Computed values

The recoil ejection of Hf(NH2) from the surface of aminated monoclinic HfO$_2$(001) with 3.8 bridging NH$_2$ per 100 Å² and 3.8 bridging OH per 100 Å² (kick along the outward normal to the group Hf(NH2) as a whole with ligands that it shared with its neighbours, which has 5 Hf-O and 1 N-Hf bonds to the surface and whose Hf lies 2.15 Å below the highest atom, 1.06 nm² cell at 0 K, one trajectory after a recoil of 14.65 eV, the departing fragment being the kicked atoms with any ligands that hung on them, less any that have broken away) was studied in r2SCAN molecular dynamics (remark: may be off, as the trajectory didn't conserve energy well), where its rise of the departing fragment (at 176.8 fs) equals 3.51 Å, its rise of the departing fragment (at 222.08 fs) equals 4.01 Å, its rise of the departing fragment (at 273.07 fs) equals 4.51 Å, its rise of the departing fragment (at 337.57 fs) equals 5.00 Å and its rise of the departing fragment (at 406.41 fs) equals 5.50 Å.
Within r2SCAN molecular dynamics, the recoil ejection of AlCl from the surface of initially bare α-Al2O3(0001), then modified (O replaced by 2 Cl: 5.1 per nm²) (kick along the outward normal to the group fragment of 1 Al and 1 Cl as a whole with ligands that it shared with its neighbours, which has 2 Al-O, 2 Al-Cl and 1 Cl-Al bonds to the surface and whose Al lies 4.32 Å below the highest atom, 1.37 nm² cell at 0 K, one trajectory after a recoil of 9.972 eV, the departing fragment being the kicked atoms with any ligands that hung on them, less any that have broken away) (remark: may be off, as the trajectory didn't conserve energy well) is found to have a rise of the departing fragment (at 9.49 fs) of 0.51 Å, a rise of the departing fragment (at 21.61 fs) of 1.06 Å, a rise of the departing fragment (at 35.12 fs) of 1.55 Å, a rise of the departing fragment (at 53.47 fs) of 2.04 Å, a rise of the departing fragment (at 87.62 fs) of 2.53 Å and a rise of the departing fragment (at 124.42 fs) of 3.00 Å.
The recoil ejection of ZrF from the surface of fluorinated ($\bar{1}$11) surface of monoclinic ZrO$_2$ with 18.0 fluorine atoms per square nanometer (kick along the outward normal to the group ZrF as a whole, which has 3 Zr-O and 4 Zr-F bonds to the surface and whose Zr lies 1.80 Å below the highest atom, 1.33 nm² cell at 0 K, one trajectory after a recoil of 15.45 eV, the departing fragment being the kicked atoms with any ligands that hung on them, less any that have broken away) was studied in r2SCAN molecular dynamics, where its rise of the departing fragment (at 10.01 fs) equals 0.51 Å, its rise of the departing fragment (at 21.14 fs) equals 1.05 Å, its rise of the departing fragment (at 33.34 fs) equals 1.57 Å, its rise of the departing fragment (at 46.36 fs) equals 2.06 Å, its rise of the departing fragment (at 60.92 fs) equals 2.52 Å and its rise of the departing fragment (at 78.3 fs) equals 3.01 Å.